Calculated properties

r2SCAN+rVV10 predicts that the reaction [C8H17O3P]H* + Ru(EtCp)2 → [C8H17O3P]Ru(EtCp)* + EtCpH (Ru(EtCp)2 = bis(ethylcyclopentadienyl)ruthenium) at a full inhibitor layer of octylphosphonic acid (bound by OctPO3H2 + OH* → PC8H18O3* + H2O; 0.7 per nm²) on methylated amorphous SiO2 (a model of SiOCH), with 2.8 Si-CH3 and 1.4 OH per nm² (1.45 nm² cell) (remark: not checked against measurements; one patch of a glass that a learned potential made; the separated products may be too high; the slab may have a lower form) has a reaction energy (from the separated reactants to the separated products) of 1.96 eV. B2GP-PLYP-D3(BJ)//ωB97X-D3(BJ) predicts that gaseous Mo(CO)3(PF3) (name: tricarbonyl(trifluorophosphine)molybdenum) (remark: not checked against measurements) has a vertical ionization energy of 8.68 eV, an adiabatic ionization energy of 8.30 eV, a vertical electron affinity of 1.59 eV, an adiabatic electron affinity of 1.89 eV and an anion vertical detachment energy of 2.08 eV. scalar-relativistic r2SCAN gives an isolated pair of neutral Sc and Pd atoms (lowest electronic state found, relative to the separate atoms) (remark: not checked against measurements) an interaction energy (0.25 Å apart) of 9973.5 eV, an interaction energy (0.3 Å apart) of 6626.8 eV, an interaction energy (0.35 Å apart) of 4446.2 eV, an interaction energy (0.4 Å apart) of 3106.5 eV, an interaction energy (0.45 Å apart) of 2240.0 eV and an interaction energy (0.5 Å apart) of 1654.4 eV. scalar-relativistic CCSD(T) predicts that a single gas-phase pair of neutral O and Cl atoms (lowest state found, E(AB) − E(A) − E(B)) (remark: not checked against measurements) has an interaction energy (0.8 Å apart) of 68.54 eV, an interaction energy (0.9 Å apart) of 35.85 eV, an interaction energy (1 Å apart) of 17.65 eV, an interaction energy (1.1 Å apart) of 7.592 eV, an interaction energy (1.2 Å apart) of 2.143 eV and an interaction energy (1.3 Å apart) of -0.698 eV. CCSD(T)//ωB97X-D3(BJ) gives dissociative electron capture by NbH yielding Nb⁻ + H in the gas phase (remark: not checked against measurements; an atom's spin-orbit lowering may be too small) a thermochemical threshold energy at 0 K of 1.84 eV. PBEsol ΔSCF on r2SCAN+rVV10 geometries predicts that a surface Cu atom (bonded to 9 Cu, and to 2 F of the adsorbate; 0.1 Å above the adsorbate-free surface's top heavy atom) beside reacted F2 (split into 2 × F (on Cu)) on adsorbate-free Cu(111) (surface concentration Γ = 1.14 nm⁻²) (remark: its lab check passed, but had no case like this; other products may be lower) has a core-level Cu 2p3/2 binding energy (from the Fermi level, calibrated to one measured line) of 932.17 eV and a core-level Cu 2p3/2 binding-energy shift (relative to the substrate's own line) of -0.64 eV. r2SCAN+rVV10//rev-vdW-DF2 predicts that CH2CCHC* → CH2C* + CHC* over the Si-terminated (011) facet of PtSi (b < a < c) (remark: the same calculation in rev-vdW-DF2 missed its lab check) has an activation barrier from the adsorbed reactant of 1.85 eV. rev-vdW-DF2 gives the band of the Ga-O stretch of OH bonded to Ga (mixed with the antisymmetric Ga-N stretch of NH bonded to three Ga; skeletal bend at NH bonded to three Ga; 6 modes per cell) on GaN(10-10), with one OH on each top Ga and one H on each top N (1.0 nm² cell) a mean length of the stretching bonds of 1.843 Å. r2SCAN ΔSCF gives a Hf atom (bonded to 7 O at 2.04 to 2.25 Å; 3.4 Å into the amorphous HfO2 from the electrode's outer plane) in a stack of amorphous HfO2 between TiN(001) electrodes with 5.2 more O per nm² (remark: atoms' shifts narrowly missed their lab check; one small model of the interface; the stack has a lower, rebuilt form; the shift's zero is unsure by a few tenths of an eV; the frozen core made Hf's shifts 21% too large in test molecules) a core-level Hf 4f binding-energy shift (relative to the mean line 3 to 5.5 Å from the metal in the amorphous HfO2) of -0.08 eV. r2SCAN-D4//ωB97X-D3(BJ) predicts that the gas-phase silylation WCl5 + Si2H6 → W(SiH3)Cl4 + SiH3Cl (remark: not checked against measurements; strong spin-orbit coupling is left out) has a reaction enthalpy at 298 K of -3.2 kJ/mol. scalar-relativistic r2SCAN predicts that a single gas-phase pair of neutral N and Ca atoms (spin-polarized (unrestricted), lowest state found) (remark: the basis may hold a barely bound electron too tightly) has an expectation value of S² (0.5 Å apart) of 0.75. transition-state theory on rev-vdW-DF2//r2SCAN+rVV10 predicts that the reaction N-H* + Hf(NEtMe)4 → N-Hf(NEtMe)3* + HNEtMe (Hf(NEtMe)4 = tetrakis(ethylmethylamido)hafnium) at a full inhibitor layer of butanal (bound by butanal → C4H8O*; 0.9 per nm²) on amorphous Si3N4 with 4.3×10¹⁴ cm⁻² NH2 and 4.3×10¹⁴ cm⁻² NH (10 Pa gas pressure, 1.16 nm² cell) (remark: not checked against measurements; crowded by its periodic images; its edge-sharing tetrahedra may be unusually reactive; one patch of a glass that a learned potential made; the slab has a lower form; with estimated vibrations) has a Arrhenius activation energy of the reaction from the adsorbed state (250 °C) of 0.61 eV and a log10 of the rate constant of the reaction from the adsorbed state in s⁻¹ (250 °C) of 5.2. ωB97M-V//ωB97X-D3(BJ) gives the gas-phase dissociation VCl3(NMe2)⁻ → VCl2(NMe2)⁻ + Cl (remark: not checked against measurements) a dissociation energy at 0 K of 4.40 eV. DD-RSH-CAM gives Ni at an interstitial site (Ni_i) in monoclinic hafnia in P2_1/c (remark: a lower state may be missing; a further charge may be stable; this method missed its lab check) a lowest stable charge of 0.00 e. PBEsol (partly with r2SCAN force constants) + T-matrix and Boltzmann transport predicts that a substitutional Mo impurity (MoC) in carbon in Fd-3m (q = +1, S = 1/2, no scattering by free electrons or holes) (remark: the same calculation in r2SCAN missed its lab check on dopants that give free carriers; leaves out scattering by the defect's spin or reorientation; rough, as its electronic state depends on the k-points; sensitive to a small gap between the defect's levels) has a lattice thermal conductivity at 300 K (1e17 defects/cm³) of 2230 W/(m K), a lattice thermal conductivity at 300 K (1e18 defects/cm³) of 1990 W/(m K), a lattice thermal conductivity at 300 K (1e19 defects/cm³) of 1190 W/(m K) and a lattice thermal conductivity at 300 K (1e20 defects/cm³) of 316 W/(m K). r2SCAN-D4//ωB97X-D3(BJ) gives the pre-reaction complex of the gas-phase silylation Ni(CH2CHCH2)2 + Si2H6 → Ni(CH2CHCH2)(SiH3) + SiH3CH2CHCH2 (multiplicity: singlet) (remark: not checked against measurements) an enthalpy at 298 K relative to the separated reactants of -27.5 kJ/mol.